First-principles data

The (100) surface of tetragonal YC2 in I4/mmm (7.2 Å film) was studied in LDA, where its electronic density of states near the Fermi level (within about 0.2 eV) equals 0.355 states/eV per atom.